Simulation summary

Formula	Symmetry	Case	Functional	Result
B1 Se1	No. 166	-	r²SCAN+D3(BJ)	density ρ 4.608 g/cc; average nearest-neighbor distance 1.885 Å; a-axis lattice constant 3.251 Å; cell parameter along the c axis 21.21 Å; mean distance d_avg of the 3 nearest atoms from the Se site 2.090 Å
K2 Na1 Sc3 Se6	No. 8	-	DFT-r2SCAN	density ρ 3.862 g/cc; average nearest-neighbor distance 2.827 Å; a-axis lattice constant 6.857 Å; unit-cell parameter b 11.88 Å; cell parameter along the c axis 7.836 Å; β angle of the conventional unit cell 106.9 degrees
Cd1 Cu2 Mg1 O4	No. 160	-	DFT-r2SCAN	density ρ 5.430 g/cc; average nearest-neighbor distance 1.976 Å; a-axis lattice constant 3.291 Å; cell parameter along the c axis 32.06 Å; mean distance d_avg of the 4 nearest atoms from the Cu site 1.966 Å
Ge1 Mg1 O4 Zn1	No. 74	-	DFT-r2SCAN	density ρ 5.229 g/cc; average nearest-neighbor distance 1.919 Å; a-axis lattice constant 5.868 Å; unit-cell parameter b 5.879 Å; cell parameter along the c axis 8.334 Å; mean distance d_avg of the 6 nearest atoms from the Ge site 1.924 Å
BaLuTe2	R-3m	-	DFT-r2SCAN	density ρ 6.910 g/cc; average nearest-neighbor distance 3.160 Å; a-axis lattice constant 4.501 Å; cell parameter along the c axis 23.32 Å; mean distance d_avg of the 6 nearest atoms from the Lu site 3.066 Å
LuSi2NbO8	I-4m2	-	DFT-r2SCAN	density ρ 5.752 g/cc; average nearest-neighbor distance 1.712 Å; a-axis lattice constant 6.630 Å; cell parameter along the c axis 5.938 Å; mean distance d_avg of the 8 nearest atoms from the Lu site 2.260 Å
Li6PN	P-6m2	1 + 1 superlattice	DFT-HSE06	density ρ 1.567 g/cc; average nearest-neighbor distance 2.166 Å; a-axis lattice constant 3.923 Å; cell parameter along the c axis 6.887 Å; average distance from P to its 11 nearest neighbors 2.489 Å; average distance from N to its 11 nearest neighbors 2.363 Å
In2GaAlN4	Pm	-	DFT-HSE06	density ρ 6.053 g/cc; average nearest-neighbor distance 1.961 Å; a-axis lattice constant 5.758 Å; unit-cell parameter b 3.325 Å; cell parameter along the c axis 5.805 Å; β angle of the conventional unit cell 109.3 degrees